First-principles data

## NaLiCdO2 (space group P3m1), -1.5% biaxial strain in the (11-20) plane
GGA-PBEsol results
remark: doubtful
mean electronic relative permittivity: 4.474
long-wavelength refractive index (mean over directions): 2.115

## Ge5SSe2Te2 (space group R3m), -1% biaxial strain in the (0001) plane
PET-OMat-S (machine-learned potential) results
remark: without LO-TO splitting
highest zone-center phonon: 243 cm⁻¹

## InScAl3N5 (space group R3m), -1.2% uniaxial strain along [0001]
GGA-PBEsol results
remark: without LO-TO splitting
highest zone-center phonon: 815 cm⁻¹

## ordered In0.75Al0.25Sb (space group Amm2)
DFT-LDA results
remark: doubtful: the gap is so narrow that the bands may be crossed or inverted
theoretical band gap: 0.1 eV

## W2RuPt (space group P4/mmm)
DFT-LDA results
formation energy: -0.2 eV per atom

## HgZn3S2Te2 (space group P3m1)
HSE06 hybrid DFT results
theoretical smallest direct gap: 0.241 eV

## HgPbSe2 (space group Pmc21)
AM05 results
remark: without LO-TO splitting
highest zone-center phonon: 185 cm⁻¹

## Mg2Zn2SSe3 (space group P3m1), -1% uniaxial strain along [11-20]
r²SCAN+D3(BJ)-ATM results
volume: 23 Å³ per atom